Simulation summary

At the SevenNet-l3i5 (machine-learned potential) level, Y₆MgZn₃Ga₂ [Cm] shows a bulk elastic modulus of 60 GPa. According to r²SCAN, Ti₅RhPd₄ [P4/mmm] has a density of states within about 0.4 eV of the Fermi energy of 1.143 states/eV per atom. According to HSE, the (001) surface of Pt2Ni [I4/mmm] (5.5 Å film) (remark: doubtful: the cells may be in different spin or electronic states, so their differences needn't come from the stated change) has a net magnetization of 0.63 Bohr magnetons per atom. According to optB86b-vdW, a substitutional Sb impurity at the Te site (Sb_Te) (next to 4 Cd) in Mg₃Cd₃Se₄Te₂ [P3m1] (1 in every 8 substituted) (remark: doubtful: the moment doesn't fit the electron count, so bands are partly filled on this k-mesh) has a total magnetic moment per cell of 0.556 Bohr magnetons and a highest spin moment of any atom of 0.118 Bohr magnetons. According to HSEsol, VGe₂(100) surface [I4/mmm] (t_film = 9.7 Å) (remark: doubtful: it includes the strain energy of another functional's geometry) has a specific surface energy of 2.10 J m⁻². According to SevenNet-l3i5 (machine-learned potential), SrTiO₃ [R3m] has a bulk elastic modulus of 120 GPa. Experimentally, SrTiO3 (perovskite, Pm-3m) has a bulk modulus of 174 GPa (isotropic aggregate). At the r²SCAN level, a substitutional Ge impurity at the Ga site (Ge_Ga) in InGa₂Al₃P₆ [P4̄m2] (1 in every 4 substituted) shows a cell parameter a of 3.936 Å, a lattice parameter c of 16.52 Å, a ⟨d⟩ from the doped site to its 4 NNs of 2.401 Å and a relative change in mean atomic volume of 0.335 %. According to HSE, a substitutional Ag impurity at the Pt site (Ag_Pt) in Ru₃PtPd₂Si₃ [Pm] (1 in every 4 substituted) (remark: doubtful: it includes the strain energy of another functional's geometry) has a substitution energy E_sub of 2.06 eV. According to LDA, a neutral In vacancy in Ir3InB [Pm-3m] (40-atom cell) has a density of states within about 0.4 eV of the Fermi energy of 0.463 states/eV per atom. According to HSE, a neutral Zr-on-Si antisite (site 2 of 3) in Zr2PtNi3Si4 [P-4m2] (40-atom cell, from the pure elements) (remark: doubtful: it includes the strain energy of another functional's geometry) has a defect formation energy of 2.28 eV. According to LDA, a sheet of GeS [P63mc] (3 layers) has a cleavage energy E_cl of 0.54 J m⁻². According to PBEsol+DMFT, a substitutional Si impurity at the As site (Si_As) in Hf₆MnAs₂ [P6̄2m] (1 in every 6 substituted) has a largest paramagnetic-state d-shell local moment at long times of 0.784 Bohr magnetons and a maximum equal-time d-shell moment of 2.107 Bohr magnetons. According to r²SCAN, InAlAs2 [P3m1] has a cell parameter a of 4.152 Å and a lattice parameter c of 6.843 Å. At the r²SCAN level, Nb4VTl [Amm2] shows an average nearest-neighbor distance around Nb (CN = 2) of 2.713 Å. At the HSE level, a substitutional Au impurity at the Ru site (Au_Ru) in CsCl-type RuSi [Pm3̄m] (1 in every 16 substituted) shows a density of states within about 0.4 eV of the Fermi energy of 0.220 states/eV per atom. At the r²SCAN level, a neutral vacancy on the W sublattice (V_W) in Nb₄W₂RuCu [R3̄m] (supercell size: 32 atoms) shows a density of states within about 0.4 eV of the Fermi energy of 0.592 states/eV per atom.